At the r²SCAN+rVV10 level, PrTe2Se (Cmcm, No. 63) shows a 44 component of the elastic stiffness tensor in Voigt notation of 14.7 GPa, a 55 component of the elastic stiffness tensor in Voigt notation of 56.6 GPa and a 66 component of the elastic stiffness tensor in Voigt notation of 14.6 GPa. According to r²SCAN+rVV10, C15H14BrMnN2O3S (P-1, No. 2) has a valence-band separation Ev1 − Ev2 of 0.03 eV.